Fe2P-type Pt2Ge (P-62m): theory against experiment

Lattice constant a
- lab: 6.683 Å (Fe2P type)
- calculated, DFT (PBE): 6.82 Å
- calculated, vdW-DF2: 7.084 Å
- calculated, r2SCAN+D4: 6.707 Å
- calculated, DFT-LDA: 6.712 Å
- calculated, optB88-vdW: 6.836 Å
- calculated, PBE0: 6.695 Å
- calculated, MS2: 6.724 Å
- calculated, DFT (PBEsol): 6.769 Å
- calculated, rVV10: 6.907 Å
- calculated, r2SCAN meta-GGA: 6.721 Å
- calculated, vdW-DF-cx: 6.765 Å
- calculated, r2SCANh: 6.685 Å
- calculated, B3LYP: 6.821 Å
- calculated, HSE06 hybrid DFT: 6.581 Å

Lattice constant c
- lab: 3.53 Å (Fe2P type)
- lab: 3.527 Å (Fe2P type)
- lab: 3.55 Å (C22 type)
- calculated, HSE06 hybrid DFT: 3.549 Å
- calculated, optB88-vdW: 3.545 Å
- calculated, DFT-LDA: 3.442 Å
- calculated, LAK: 3.673 Å
- calculated, r2SCAN+D4: 3.543 Å
- calculated, PBE+D3: 3.476 Å
- calculated, r2SCAN meta-GGA: 3.561 Å
- calculated, optB86b-vdW: 3.497 Å
- calculated, DFT (PBEsol): 3.44 Å
- calculated, PBE0: 3.546 Å
- calculated, revPBE+D3: 3.433 Å
- calculated, r2SCAN+rVV10: 3.535 Å
- calculated, BEEF-vdW: 3.6 Å
- calculated, DFT (PBE): 3.544 Å